{"formula": "zinc tin phosphide", "sg": "Pmc2_1, no. 26", "case": "start: r²SCAN, carriers: holes", "xc": "G0W0 from r2SCAN, with spin-orbit coupling where it matters, averaged at 300 K, over all directions", "G₀W₀ mean hole effective mass mh* [mₑ]": 0.67}
{"formula": "BaSrZr2S6", "sg": "Pmc21", "xc": "r2SCANh", "calculated direct gap Eg^dir [eV]": 2.02, "calculated Eg^SOC [eV]": 1.97, "density [g/cm3]": 4.08, "energy relative to the most stable decomposition products [meV atom⁻¹]": 11}
{"formula": "HgCdZn", "sg": "Ama2, no. 40", "xc": "r2SCAN+rVV10", "intraband plasma frequency for a-axis polarisation [eV]": 7.07, "plasma frequency for light polarized along b [eV]": 7.34, "c-axis plasma frequency [eV]": 7.26, "free-carrier plasma frequency along the direction where it is highest [eV]": 7.34}
{"formula": "Cu2MgHfO4", "sg": "P2/m, no. 10", "xc": "r2SCAN meta-GGA", "fully quasi-harmonic mean linear thermal expansivity at room temperature computed with r2SCAN [ppm/°C]": 4.0, "proportion of the positive part of the thermal expansion coefficient α at room temperature cancelled by phonons with Grüneisen parameter γ < 0, from the r2SCAN functional [%]": 40}